DFT results

DFT (PBEsol) predicts that a (0001)-oriented hexagonal potassium bismuthide surface (space group No. 194) (5.4 Å thick film) has a calculated band gap of 0.37 eV. As measured, HgS (α (trigonal)) has a band gap of 2.0 eV. r²SCAN-L predicts that mercury sulfide (space group No. 136) has a calculated band gap of 0.00 eV. hybrid DFT (HSE06) predicts that the (110) surface of MgCu2In (space group Fm-3m) (11.1 Å film) has a calculated band gap of 0.00 eV. HISS gives a (10-10)-oriented Zr6GeBi2 surface (space group No. 189) (6.6 Å thick film) a calculated band gap of 0.00 eV.